Relaxed structures from a DFT study of F on C's site next to N on C's site in SiC (P63mc); 4H polytype

They can include metastable forms, forms that only their symmetry keeps from distorting, and reference structures, such as a clean host or a free molecule. Many lattices were held, and may come from another functional. Learned potentials proposed many of the starting structures, and made any amorphous part.

A supercell with the defect (46 C, 1 F, 1 N and 48 Si atoms, charge -1, net moment 1 μB), relaxed in r2SCAN:
96
Lattice="9.2337 5.3311 0 -9.2337 5.3311 0 0 5.3311 10.0772" pbc="T T T"
Si -1.532 2.658 0
Si -3.077 5.328 0.005
Si 0.013 5.334 0.007
Si 3.1 5.338 0.014
Si 4.619 7.983 0.013
Si 6.28 5.307 0.132
Si -1.55 9.825 1.83
C 0.105 10.675 1.782
C -1.543 2.67 1.888
C 1.531 2.674 1.888
C -6.158 5.343 1.889
C -3.084 5.342 1.898
C -0.013 5.344 1.897
C 3.038 5.342 1.896
C -4.635 7.986 1.886
C -1.552 7.983 1.871
C 1.519 8.002 1.889
C 4.558 8.05 1.892
Si -0.004 1.761 2.496
Si -1.547 4.441 2.516
Si 1.527 4.449 2.517
Si -4.63 4.466 2.525
Si 4.621 4.481 2.482
Si -6.164 7.117 2.517
Si -3.093 7.128 2.52
Si -0.014 7.124 2.526
Si 3.056 7.116 2.516
Si 6.084 7.111 2.457
Si 1.544 9.778 2.502
F -2.052 10.896 2.965
C -1.543 4.44 4.41
C 1.537 4.434 4.41
C -6.161 7.109 4.415
C -3.065 7.132 4.418
C -0.018 7.129 4.422
C 3.065 7.105 4.41
C 6.116 7.107 4.422
C -4.579 9.769 4.415
C 1.513 9.772 4.41
C 4.607 9.784 4.42
C -0.027 12.393 4.403
N -1.513 9.722 4.799
Si -3.079 5.34 5.04
Si -0.004 5.333 5.031
Si 3.096 5.322 5.025
Si -7.712 7.98 5.031
Si -4.618 7.998 5.042
Si 1.534 7.998 5.035
Si 4.602 7.997 5.043
Si 7.67 7.986 5.018
Si 3.066 10.668 5.046
Si -1.538 8.011 5.097
Si -3.048 10.644 5.087
Si -0.025 10.626 5.084
C 0.008 5.328 6.912
C -4.613 7.985 6.939
C 1.538 8.003 6.919
C 4.601 7.996 6.924
C -6.146 10.656 6.912
C 3.084 10.665 6.937
C 6.162 10.658 6.923
C -1.543 13.319 6.913
C 1.539 13.322 6.919
C -1.543 7.975 6.961
C -3.086 10.663 6.961
C 0.021 10.667 6.959
Si 1.555 6.225 7.529
Si 6.144 8.881 7.549
Si -0.002 14.211 7.535
Si -1.532 6.215 7.562
Si -6.155 8.883 7.553
Si -3.079 8.877 7.58
Si -0.001 8.882 7.575
Si 3.076 8.89 7.563
Si -1.535 11.546 7.563
Si 4.637 11.538 7.593
Si -4.62 11.555 7.566
Si 1.55 11.555 7.576
C -1.484 6.248 9.406
C 1.588 6.24 9.406
C -6.155 8.885 9.448
C 6.145 8.867 9.416
C -1.53 11.534 9.449
C 0.002 14.217 9.427
C -3.079 8.882 9.47
C 0.01 8.894 9.463
C 3.082 8.895 9.457
C 4.658 11.529 9.498
C -4.611 11.55 9.457
C 1.554 11.559 9.465
Si 0.058 5.362 9.993
Si -1.555 13.311 10.024
Si 1.549 8.004 10.072
Si 4.624 8.001 10.073
Si -6.142 10.663 10.074
Si 1.54 13.332 10.074

A supercell with the defect (46 C, 1 F, 1 N and 48 Si atoms, charge -1, net moment 1 μB), relaxed in HSE06:
96
Lattice="9.2337 5.3311 0 -9.2337 5.3311 0 0 5.3311 10.0772" pbc="T T T"
Si -1.533 2.657 0
Si -3.076 5.328 0.006
Si 0.014 5.333 0.007
Si 3.101 5.338 0.016
Si 4.621 7.983 0.014
Si 6.281 5.302 0.123
Si -1.55 9.828 1.825
C 0.105 10.676 1.779
C -1.545 2.67 1.889
C 1.529 2.675 1.889
C -6.159 5.345 1.89
C -3.084 5.343 1.899
C -0.016 5.345 1.897
C 3.035 5.343 1.897
C -4.636 7.985 1.887
C -1.553 7.985 1.868
C 1.519 8.003 1.89
C 4.556 8.053 1.893
Si -0.006 1.761 2.496
Si -1.549 4.441 2.516
Si 1.525 4.45 2.517
Si -4.631 4.468 2.525
Si 4.619 4.483 2.479
Si -6.165 7.118 2.518
Si -3.094 7.129 2.519
Si -0.016 7.126 2.525
Si 3.055 7.117 2.516
Si 6.081 7.114 2.458
Si 1.544 9.779 2.502
F -2.055 10.877 2.97
C -1.543 4.44 4.41
C 1.537 4.434 4.41
C -6.161 7.109 4.415
C -3.064 7.133 4.418
C -0.018 7.129 4.422
C 3.066 7.105 4.41
C 6.118 7.105 4.42
C -4.578 9.769 4.413
C 1.513 9.773 4.41
C 4.607 9.784 4.42
C -0.027 12.392 4.404
N -1.511 9.722 4.81
Si -3.078 5.34 5.039
Si -0.004 5.334 5.031
Si 3.098 5.321 5.023
Si -7.712 7.98 5.031
Si -4.618 7.998 5.041
Si 1.535 7.999 5.034
Si 4.603 7.996 5.041
Si 7.67 7.986 5.017
Si 3.066 10.668 5.046
Si -1.538 8.012 5.1
Si -3.045 10.643 5.087
Si -0.025 10.626 5.087
C 0.009 5.328 6.912
C -4.612 7.985 6.94
C 1.538 8.004 6.919
C 4.602 7.996 6.923
C -6.145 10.656 6.911
C 3.086 10.666 6.939
C 6.163 10.657 6.922
C -1.543 13.318 6.912
C 1.54 13.322 6.919
C -1.542 7.974 6.963
C -3.086 10.663 6.961
C 0.023 10.668 6.962
Si 1.556 6.225 7.528
Si 6.145 8.88 7.547
Si -0.002 14.211 7.535
Si -1.531 6.214 7.56
Si -6.154 8.883 7.554
Si -3.079 8.878 7.58
Si 0 8.882 7.576
Si 3.076 8.89 7.564
Si -1.535 11.545 7.563
Si 4.638 11.538 7.595
Si -4.62 11.555 7.567
Si 1.552 11.556 7.578
C -1.484 6.247 9.405
C 1.59 6.241 9.404
C -6.154 8.884 9.449
C 6.146 8.866 9.415
C -1.529 11.533 9.449
C 0.002 14.217 9.428
C -3.078 8.882 9.47
C 0.01 8.893 9.464
C 3.083 8.895 9.457
C 4.663 11.527 9.502
C -4.611 11.551 9.457
C 1.555 11.559 9.466
Si 0.061 5.363 9.99
Si -1.554 13.308 10.022
Si 1.55 8.004 10.073
Si 4.624 8.001 10.074
Si -6.141 10.663 10.074
Si 1.54 13.333 10.075

A supercell with the defect (46 C, 1 F, 1 N and 48 Si atoms, charge -1, net moment 1 μB), relaxed in PBEsol:
96
Lattice="9.2337 5.3311 0 -9.2337 5.3311 0 0 5.3311 10.0772" pbc="T T T"
Si -1.534 2.657 0.001
Si -3.076 5.328 0.005
Si 0.014 5.333 0.007
Si 3.102 5.339 0.014
Si 4.62 7.983 0.012
Si 6.269 5.303 0.129
Si -1.552 9.818 1.832
C 0.102 10.676 1.789
C -1.547 2.669 1.889
C 1.529 2.675 1.889
C -6.16 5.346 1.89
C -3.084 5.34 1.898
C -0.013 5.343 1.896
C 3.044 5.343 1.897
C -4.635 7.984 1.886
C -1.554 7.976 1.871
C 1.518 8.002 1.891
C 4.554 8.054 1.892
Si -0.006 1.761 2.499
Si -1.548 4.441 2.516
Si -4.631 4.47 2.526
Si 1.529 4.45 2.518
Si 4.63 4.481 2.47
Si -6.167 7.119 2.519
Si -3.095 7.123 2.52
Si -0.014 7.121 2.527
Si 3.055 7.116 2.517
Si 6.079 7.124 2.467
Si 1.545 9.778 2.505
F -2.066 10.908 2.972
C -1.541 4.441 4.41
C 1.54 4.434 4.41
C -6.161 7.111 4.415
C -3.065 7.13 4.416
C -0.016 7.128 4.422
C 3.066 7.105 4.409
C 6.115 7.113 4.424
C -4.572 9.772 4.403
C 1.517 9.773 4.41
C 4.607 9.786 4.42
C -0.026 12.395 4.405
N -1.509 9.721 4.787
Si -3.078 5.34 5.039
Si -0.001 5.334 5.031
Si 3.101 5.321 5.02
Si -7.712 7.981 5.032
Si -4.617 8 5.04
Si 1.536 7.999 5.035
Si 4.6 8.001 5.045
Si 7.671 7.989 5.02
Si 3.067 10.67 5.047
Si -1.538 8.007 5.094
Si -3.045 10.648 5.083
Si -0.02 10.628 5.082
C 0.009 5.328 6.913
C -4.612 7.985 6.938
C 1.538 8.004 6.92
C 4.6 7.997 6.925
C -6.143 10.655 6.909
C 3.086 10.666 6.939
C 6.163 10.657 6.922
C -1.543 13.319 6.914
C 1.539 13.322 6.92
C -1.544 7.975 6.96
C -3.085 10.663 6.958
C 0.023 10.667 6.959
Si 1.556 6.224 7.528
Si 6.144 8.881 7.548
Si -0.002 14.211 7.538
Si -1.532 6.213 7.562
Si -6.154 8.883 7.553
Si -3.079 8.878 7.578
Si -0.002 8.881 7.574
Si 3.075 8.891 7.565
Si -1.534 11.546 7.561
Si 4.638 11.538 7.594
Si -4.62 11.555 7.566
Si 1.552 11.556 7.578
C -1.489 6.245 9.411
C 1.589 6.24 9.406
C -6.153 8.884 9.448
C 6.145 8.87 9.418
C -1.529 11.532 9.448
C 0.002 14.217 9.431
C -3.079 8.882 9.469
C 0.009 8.892 9.463
C 3.082 8.896 9.459
C 4.664 11.527 9.5
C -4.61 11.551 9.457
C 1.556 11.559 9.467
Si 0.057 5.361 9.995
Si -1.554 13.31 10.024
Si 1.549 8.003 10.073
Si 4.624 8.001 10.074
Si -6.142 10.662 10.075
Si 1.54 13.333 10.076

A supercell with the defect (46 C, 1 F, 1 N and 48 Si atoms, charge -1, net moment 1 μB), relaxed in RPBE:
96
Lattice="9.2337 5.3311 0 -9.2337 5.3311 0 0 5.3311 10.0772" pbc="T T T"
Si -1.535 2.657 0.002
Si -3.077 5.328 0.005
Si 0.014 5.333 0.007
Si 3.101 5.339 0.013
Si 4.619 7.983 0.011
Si 6.267 5.308 0.141
Si -1.543 9.814 1.82
C 0.108 10.676 1.786
C -1.546 2.669 1.89
C 1.531 2.675 1.889
C -6.157 5.346 1.89
C -3.084 5.341 1.899
C -0.013 5.342 1.897
C 3.041 5.344 1.897
C -4.632 7.99 1.887
C -1.551 7.975 1.873
C 1.519 8.003 1.891
C 4.554 8.052 1.891
Si -0.004 1.762 2.498
Si -1.547 4.44 2.517
Si 1.528 4.449 2.518
Si -4.629 4.469 2.527
Si 4.632 4.49 2.467
Si -6.163 7.121 2.519
Si -3.094 7.125 2.521
Si -0.012 7.121 2.528
Si 3.055 7.116 2.517
Si 6.077 7.112 2.452
Si 1.548 9.778 2.506
F -2.066 10.89 2.971
C -1.541 4.441 4.41
C 1.54 4.434 4.41
C -6.16 7.111 4.415
C -3.064 7.13 4.417
C -0.016 7.127 4.422
C 3.066 7.105 4.409
C 6.114 7.11 4.42
C -4.572 9.772 4.403
C 1.517 9.773 4.41
C 4.608 9.785 4.42
C -0.025 12.394 4.405
N -1.507 9.719 4.796
Si -3.078 5.34 5.04
Si -0.002 5.333 5.032
Si 3.101 5.321 5.02
Si -7.712 7.981 5.031
Si -4.617 8 5.039
Si 1.536 7.998 5.035
Si 4.601 7.999 5.043
Si 7.669 7.987 5.017
Si 3.067 10.67 5.047
Si -1.537 8.004 5.098
Si -3.046 10.648 5.086
Si -0.018 10.628 5.085
C 0.008 5.328 6.914
C -4.613 7.985 6.938
C 1.538 8.004 6.92
C 4.6 7.997 6.924
C -6.144 10.656 6.908
C 3.086 10.667 6.939
C 6.162 10.657 6.922
C -1.544 13.319 6.913
C 1.539 13.323 6.92
C -1.543 7.973 6.963
C -3.086 10.663 6.961
C 0.024 10.668 6.962
Si 1.556 6.224 7.527
Si 6.144 8.882 7.549
Si -0.003 14.211 7.537
Si -1.534 6.211 7.564
Si -6.154 8.883 7.553
Si -3.079 8.878 7.58
Si -0.002 8.881 7.576
Si 3.075 8.891 7.565
Si -1.535 11.546 7.562
Si 4.638 11.538 7.595
Si -4.621 11.556 7.567
Si 1.552 11.557 7.579
C -1.49 6.245 9.412
C 1.589 6.241 9.404
C -6.154 8.885 9.448
C 6.143 8.873 9.419
C -1.53 11.533 9.449
C 0.001 14.216 9.429
C -3.08 8.883 9.47
C 0.009 8.892 9.464
C 3.081 8.896 9.458
C 4.661 11.528 9.499
C -4.611 11.552 9.457
C 1.554 11.56 9.467
Si 0.057 5.362 9.993
Si -1.556 13.311 10.024
Si 1.549 8.003 10.072
Si 4.624 8.003 10.074
Si -6.142 10.663 10.074
Si 1.54 13.333 10.076
